DFT results

optB86b-vdW gives WSSe bilayer sliding from AbA BcB to AbA CaC stacking, lower layer S-W-Se and upper layer Se-W-S from the bottom (biaxial strain of -2%, stacking sequence read from the bottom up, capital letters denote anions) (remark: not checked against measurements; sensitive to the choice of valence shells) a line energy of a shear domain wall in the Frenkel-Kontorova model of 0.941 eV/nm, a tensile domain-wall energy per unit length in the FK model of 1.477 eV/nm and a tensile domain wall width (Frenkel-Kontorova model) of 7.60 nm.
r²SCAN+rVV10 predicts that wurtzite Al0.67Sc0.33N with Ca on 8.33% of the cation sites and Ti on 8.33% of the cation sites (stress-free, one quasi-random Al24Sc16Ti4Ca4N48 cell, single domain) (remark: functionals disagree widely) has a clamped-ion piezoelectric constant e33 of -0.51 C/m2 and an e33^int of 3.43 C/m2.
ωB97M-V/SMD//B3LYP-D4 with no outer waters and a literature proton hydration energy predicts that the aqueous equilibrium [Fe(C2H3O2)(H2O)5]⁺ ⇌ [Fe(C2H3O2)(OH)(H2O)4] + H⁺ (ligand, in any protonation state: acetate) (remark: this method missed its lab check; the method's mean absolute error on like measurements is 4.1 log units) has an acid dissociation exponent at 25 °C of 8.8 and a standard reaction free energy ΔG° at 25 °C of 50.0 kJ/mol.
PBEsol at r²SCAN's lattice gives the Si$_{\mathrm{Ge}}$-F$_{\mathrm{O}}$ associate in alpha-quartz germanium dioxide (defect charge +1, C1 point symmetry) a F-Si bond distance at the defect site of 1.595 Å.